{"formula": "a Ga dangling bond (backed by two As and one O) with added SH near the interface of Al2O3 on cation-terminated In0.5Ga0.5As(001)", "case": "0.3 Å into the In0.5Ga0.5As from interface 2, the lower cation-terminated (001) face of In0.5Ga0.5As against Al2O3", "xc": "HISS", "remark": "one site in one model; shallow levels aren't counted; a lower structure may be missing; the passivant also bonds to other atoms", "charge state stable throughout the band gap of In₀.₅Ga₀.₅As [e]": 0.00}